Simulation summary

Crystal  System  Method  Remark  Result
NiCl2(10-14)  reaction Ni* + 2 Cl* + 2 HI(g) → Ni vacancy + NiI2(g) + 2 HCl(g) at a top Ni atom (originally bonded to 5 Cl), 1.44 nm² cell  HSE06-D3(BJ)//r²SCAN+rVV10  r2SCAN+rVV10 missed its lab check on which materials etch  overall reaction energy per removed atom 2.82 eV
reaction Ru(cymene)(chd)* → Ru(cyclo[C(C(CH3)2)CHCHC(CH3)CHCH])(chd)* + H* on Ru(0001) precovered with 0.6 cymene per nm²  1.59 nm² cell, chd: 1,3-cyclohexadiene, cymene: p-cymene  RPBE//rev-vdW-DF2  any barrier to entering the layer is left out  transition-state energy relative to the gas-phase reactant 2.02 eV
clean Si(111)-2×2 with adatoms  band of the antisymmetric deformation of SiH3 bonded to Si (4 modes per cell) at the reacting site after the step Si2H6(g) → SiH3* + SiH3* (at an adatom and the nearest rest atom (bare Si and bare Si)), 1.5 nm² cell  r²SCAN+rVV10  the product may have lower forms  intensity-weighted harmonic frequency ΣI_iω_i/ΣI_i 932 1/cm; harmonic wavenumber with deuterium substituted for hydrogen 668 1/cm
the reaction CH3CHCH3* → CH3CCH3* + H* on Si-terminated C49-TiSi2(021) (axes a < c < b)  -  harmonic transition-state theory on optB88-vdW//rev-vdW-DF2  the same calculation in rev-vdW-DF2 missed its lab check on barriers; the saddle has no imaginary mode on a rigid slab  log10 of the forward rate coefficient in s⁻¹ at 200 °C 2.6; log10 of the forward rate coefficient in s⁻¹ at 300 °C 4.3; log10 of the forward rate coefficient in s⁻¹ at 400 °C 5.5; log10 of the site-normalized backward rate constant in s⁻¹ at unit coverages, 300 °C 8.9
Si4O5N2 on Si(001)  Si dangling bond (backed by three Si, a model of the Pb1 centre) near the interface, 1.0 Å into the Si from interface 2, total charge 0, reaction: Si-H → bare Si + H on a nearby anion  r²SCAN  one path at one site in one model; the end is hardly a minimum; only H's modes are counted, with one too many at the saddle; the same calculation in HSE06 missed its lab check  ZPE correction to the forward barrier (H) -0.032 eV; ZPE correction to Ea,fwd with D in place of H -0.023 eV; zero-point vibrational energy correction to the reverse activation barrier, ordinary hydrogen (¹H) -0.067 eV; zero-point correction to the reverse barrier with deuterium -0.047 eV; reaction ZPE change, products minus reactants, with ¹H 0.035 eV; ZPE correction to the reaction energy (D) 0.025 eV
clean (111) facet of Cu  Hf(NO3)4 adsorbed on a full inhibitor layer of acetylacetone (enol) (bound by Hacac → C5H7O2* + ½ H2; 2.7 per nm²), less one molecule per cell,, supercell area of 1.48 nm²  transition-state theory on rev-vdW-DF2//r²SCAN+rVV10  not checked against measurements; with estimated vibrations  activation energy of non-dissociative desorption at 250 °C (Arrhenius) 1.35 eV; log10 k_des (k_des in s⁻¹) for desorption of the intact molecule at 150 °C 1.7; log10 k_des (k_des in s⁻¹) for desorption of the intact molecule at 250 °C 4.8; log10 k_des (k_des in s⁻¹) for desorption of the intact molecule at 350 °C 6.9
alpha-cristobalite SiO2 (101) surface, single silanol coverage 4.9 /nm²  reaction O-Hf(NEtMe)3* + MeOH → O-Hf(NEtMe)2(OMe)* + HNEtMe (co-reactant's ligand exchange; following O-H* + Hf(NEtMe)4 → O-Hf(NEtMe)3* + HNEtMe; the grafted Hf is bonded to one O and one OH of the surface), surface supercell of 1.63 nm²  r²SCAN+rVV10  not checked against measurements  adsorption energy before reaction (negative if bound) -0.91 eV; reaction energy from separated reactants to separated products -0.35 eV; energy change from the separated reactants to the separated products, at the energetically preferred site found -0.75 eV; product-complex energy relative to the separated reactants (products adsorbed, not yet desorbed) -1.08 eV; desorption energy of the gas-phase product 0.73 eV
H loss from SiHBr* to give SiBr* and H* on the Si-terminated (210) facet of TiSi (axis convention b < c < a)  -  harmonic transition-state theory on rev-vdW-DF2  this method missed its lab check on barriers  log10 of the forward rate coefficient in s⁻¹ at 200 °C 8.9; log10 of the forward rate coefficient in s⁻¹ at 300 °C 9.7; log10 of the forward rate coefficient in s⁻¹ at 400 °C 10.3; log10 of the site-normalized backward rate constant in s⁻¹ at unit coverages, 300 °C 11.4
*NbF5 + *SiI3 → *NbF4 + *SiFI3 on Si-terminated NbSi2(10-12)  -  optB88-vdW//rev-vdW-DF2  this method puts whole depositions too far uphill  reaction energy for separately adsorbed reactants and products 0.15 eV
gaseous SnMe3(SiCl3)  -  PBE0-D3(BJ)  -  interatomic distance between the central tin atom and the carbon atom of the ligand 2.143 angstrom; interatomic distance between the central tin atom and the silicon atom of the ligand 2.573 angstrom; intrinsic atomic orbital (IAO) charge of the central Sn atom 0.93 e; Q_Bader of the central Sn 1.38 e
La,F-codoped polar orthorhombic HfO2 (Pca2₁) with La on 6.25% of cation sites and F on 3.12% of anion sites  stress-free, one Hf30La2O62F2 SQS, homogeneous ferroelectric reversal along the tetragonal-mediated path  HSE06 on r²SCAN+rVV10 geometries  the tetragonal structure is distorted  calculated Eg (at the transition state) 6.27 eV
amorphous mixed oxide of indium, gallium and zinc in the atomic proportions 1:3:2  In atom (bonded to 5 O; to 6 O without the defect; 2.50 Å from the defect) at an O vacancy (charge +2; the missing O was bonded to 2 In and 1 Zn; nearest metals In at 2.2 Å, In at 2.5 Å, Zn at 2.7 Å, Ga at 3.4 Å and Ga at 3.5 Å)  HSE06 on r²SCAN geometries  such values missed their lab check, which had only other elements; a learned potential made the glass; includes a lasting rearrangement of the glass  quadrupole coupling constant C_Q of ¹¹⁵In -160 MHz
baddeleyite (zirconia)  O-site Te (TeO), on O bonded to 3 Zr at 2.09 Å on average, magnetization 1 μB per cell at charge +1 and 0 μB per cell at charge 0  HISS  it has rearranged away from the named sites; one charge is never the lowest (negative U); the host also self-traps holes; such values missed their lab check  emission linewidth at 0 K for hole capture by the 0 charge state 0.45 eV
amorphous InGaZnO4 quenched at 270 K/ps  O atom (neighbours Ga at 1.93 Å (which has 6 O), Ga at 1.95 Å (5 O), In at 2.18 Å (5 O)), undefected host, quenched structure no. 1, broadening width 1 eV, energies corrected to reproduce the experimental peak in ZnO  r²SCAN with a full core hole  not checked against measurements; a learned potential made the glass  X-ray absorption cross-section σ at O K-edge peak 1 of 3 0.79 Mb; oxygen K-edge photoabsorption cross section at peak 2 of 3 0.90 Mb; O K-edge XAS peak height (absolute cross section, 3rd of 3 peaks) 0.88 Mb
Ruddlesden-Popper Ba3Sn2O7  stress-free, space group I4/mmm, the ideal Ruddlesden-Popper cell's axes a ≤ b  LDA  the same calculation in r2SCAN+rVV10 missed its lab check  a-axis soft-mode frequency 126 1/cm; frequency of the soft mode polarized along b 126 1/cm; soft-mode frequency along the c axis 151 1/cm; relative contribution of the soft mode to the lattice dielectric constant along a 0.22; fraction of the b-axis ionic permittivity due to the soft mode 0.22; relative contribution of the soft mode to the lattice dielectric constant along c 0.40
neutral P atom interacting with a neutral Ag atom in vacuum  lowest electronic state found, head-on collision, vs. center-of-mass energy  scalar-relativistic PBE0  not checked against measurements  minimum internuclear distance at a collision energy of 1000 eV 0.545 angstrom; minimum internuclear distance at a collision energy of 3000 eV 0.3721 angstrom
amorphous In-Ga-Zn oxide (In:Ga:Zn = 5:1:6)  O atom (bonded to 4 Zn at 1.89 to 2.14 Å), defect-free, quenched sample 1  r²SCAN  such values missed their lab check; a learned potential made the glass  nuclear quadrupole coupling constant C_Q of ¹⁷O -2.80 MHz; quadrupole asymmetry parameter η 0.69
O_ad on Co(0001)  -  RPBE//rev-vdW-DF2  the same calculation in rev-vdW-DF2 missed its lab check  E_form using H2O gas and H2 gas as references 0.11 eV
freestanding anatase-phase (I41/amd) TiO2 nanosheet with (112) faces and 6 cation layers  double-sided HF adsorption, 1 per side per 29 Å² cell  HSE06 on r²SCAN+rVV10 geometries  not checked against measurements; sensitive to the arrangement of H; the k-mesh can miss a band edge  ionization energy averaged over both surfaces 9.05 eV; EA (average of both surfaces) 5.16 eV; calculated Eg (counting any surface states) 3.89 eV
Cl-terminated m-HfO2(-111) (9.2 Cl nm⁻²)  reaction Hf* + Cl* + CH3OH(g) → Hf(OCH3)* + HCl(g) at a top Hf atom (originally bonded to 4 O and 3 Cl), cell area 1.31 nm²  ωB97M-V//r²SCAN+rVV10  not checked against measurements; includes the strain of a crowded layer; may include a rearrangement of the surface  ligand-uptake reaction energy -0.67 eV
wurtzite Zn0.67Mg0.33O with tin substituted on 4.17% of cation sites and a compensating cation-vacancy concentration of 4.17% of cation sites  fully relaxed, single Zn28Mg16Sn2O48 SQS, single domain  GGA-PBEsol  the same calculation in r2SCAN+rVV10 missed its lab check; functionals disagree widely  d33 70.4 pm/V; d33,f piezo coefficient of a clamped thin film (c-axis direction) 26.45 pm/V
amorphous mixed oxide of indium, gallium and zinc in the atomic proportions 1:4:1  Ga atom (neighbours O at 1.80, 1.82, 1.83 and 1.94 Å; nearest metal Ga at 3.13 Å; 2.49 Å from the defect) at interstitial H (charge +1; as a hydroxyl; nearest metals Ga at 2.5 Å, Zn at 2.5 Å, In at 3.0 Å, Ga at 3.4 Å and In at 3.4 Å)  r²SCAN  such values missed their lab check; a learned potential made the glass  ⁷¹Ga QCC (C_Q) 17.7 MHz; quadrupole asymmetry parameter η 0.43
aqueous-phase Si–Ge bond scission by HF2⁻ in the Si(OSiH3)2(GeH3)-GeH3 model cluster for SiGe under native oxide  3 additional explicit water molecules, 1 M etchant, associative mechanism  LC-ωPBE-D3(BJ)/SMD//B3LYP-D4  this method missed its lab check; ωB97M-V's barriers for Ge and SiGe are far above those from measured etch rates  free energy of activation ΔG_act (25 °C, max. rise from reactants or any prior minimum) 64.7 kJ/mol; log10 of the pseudo-first-order Eyring rate constant per bond in s⁻¹ at 25 °C and 1 mol/L etchant 1.5
reaction Ti(CH3CH(CH3)O)2N* → Ti(CH3CH(CH3)O)2* + N* on N/Ti-terminated TiN(100)  -  harmonic transition-state theory on optB88-vdW//rev-vdW-DF2  the same calculation in rev-vdW-DF2 missed its lab check on barriers  log10 of the forward rate coefficient in s⁻¹ at 200 °C -16.9; log10 of the forward rate coefficient in s⁻¹ at 300 °C -11.7; log10 of the forward rate coefficient in s⁻¹ at 400 °C -8.0; log10 of the site-normalized backward rate constant in s⁻¹ at unit coverages, 300 °C 10.9